Crystal & Space group & Case & Method & E$_{vac}$ − E$_{CBM}$ [eV] \\
\hline
HgS & - & slab model of the (110) surface, ≈12-Å-thick layer & WC & 5.1 \\
orthorhombic InS & Pnnm & (001) surface, 7.9 Å film & DFT-LDA & 4.6 \\
(11$\bar{2}$0) trigonal PdPtRb$_4$C$_4$ surface & P$\bar{3}$m1, No. 164 & 5.3 Å thin film & DFT (PBEsol) & 0.6 \\
(010) orthorhombic PdLi$_2$O$_2$ surface & Immm, No. 71 & 3.8 Å thin film & DFT (PBEsol) & 2.4 \\